Computed values

Crystal	Symmetry	System	Theory	Electron work function [eV]
Y3PtIn3Sn2	-	(10-10) film, about 13 Å thick (on the ordered crystal's own axes), with Ge for the outermost Sn	HSE06	3.4
Fe3Ir(0001) surface	R-3m	t_film = 4.3 Å	PBEsol	4.4